compound	case	theory	remark	final-state (screening) part of the Zn 2p3/2 shift (relative to the substrate's own line) [eV]
hydroxylated (0001) surface of wurtzite ZnO with 5.6 bridging OH groups per nm²	surface Zn atom (bonded to 3 O, and to N of the adsorbate; 1.2 Å below the adsorbate-free surface's top heavy atom; one of 2 alike) beside intact adsorbed SiMe2(NMe2)2, coverage 0.92 × 10¹⁴ cm⁻²	r²SCAN ΔSCF on r²SCAN+rVV10 geometries	its lab check passed, but had no case like this; the slab has an unscreened polarization field; a bond of the surface opens	0.04